Q: What does HSE06 hybrid DFT give for Sn$_{3}$PtS$_{7}$Te (#160)?
A: The formation energy is -0.36 eV per atom.

Task: estimate the DFT (PBEsol) result for ZrZnPbAl (Pmmm).
Answer: formation energy -0.15 eV per atom

Task: estimate the DFT (PBEsol) result for the potassium thallium indium fluoride KTlInF$_{7}$ (#74) (Imm2 ordering, 0% unlike pairs).
Answer: formation energy -2.32 eV per atom

Task: estimate the DFT (PBEsol) result for Li7BiO6 (R3).
Answer: formation energy -1.71 eV per atom